Computed values

TlMnNpTe3 in P21/m was studied in r²SCAN+rVV10, where its ΔE_f equals -0.85 eV atom⁻¹.
Within r2SCAN meta-GGA, PbPa2F11 in Ibam is found to have a free-carrier plasma frequency of 0.14 eV, a square root of the mean-square Fermi velocity of 0.17 ×10⁵ m/s, a resistivity–mean free path product (ρλ) of 432 ×10⁻¹⁶ Ω m², a min. plasma freq. of 0.06 eV, a maximum plasma frequency of 0.19 eV and a resistivity–mean free path product along the best axis of 258 ×10⁻¹⁶ Ω m².
Within r2SCAN meta-GGA, Mg₂Ag₂Al in Immm, orthorhombic is found to have a real permittivity ε′ at 633 nm of -4.4 and an imaginary part of the dielectric function at 633 nm of 16.
Within r2SCAN meta-GGA, LaMg₂GaGe in I4mm, tetragonal is found to have a modulus of the magnesium nuclear quadrupole coupling e²Qq/h of 2.99 MHz, a frequency of the uppermost Mg NQR line of 0.842 MHz, a principal component of the electric field gradient at the gallium site of 3.33 ×10²¹ V/m², an asymmetry parameter η of the Ga EFG tensor of 0.00, a modulus of the gallium nuclear quadrupole coupling e²Qq/h of 13.8 MHz and a frequency of the uppermost Ga NQR line of 6.89 MHz.
Within r2SCAN meta-GGA, RuRhZnSb in F4̄3m, cubic is found to have a Ru 4d electron count per atom (filled states) of 7.8, a ruthenium 4d band centre (filled states only, Fermi level at zero) of -2.71 eV, a Rh 4d electron count per atom (filled states) of 8.6, a rhodium 4d band centre (filled states only, Fermi level at zero) of -3.28 eV, a Zn 3d electron count per atom (filled states) of 10 and a zinc 3d band centre (filled states only, Fermi level at zero) of -7.91 eV.
Within r²SCAN+SOC, AgB₃O₅ in Pna2₁, orthorhombic is found to have a spin-splitting energy ΔE (VB) of 0.00 meV and a SOC-induced conduction-band spin splitting of 0.00 meV.
Within r2SCAN meta-GGA, SrPt6B4 in P-3m1 is found to have a ΔE_f of -0.49 eV atom⁻¹.
Within r2SCAN meta-GGA, LaPdAgSi₂ in I4̄m2, tetragonal is found to have a reflectivity at 450 nm of 44 %, a reflectivity at 550 nm of 43 %, a reflectivity at 633 nm of 47 % and a reflectivity at 650 nm of 48 %.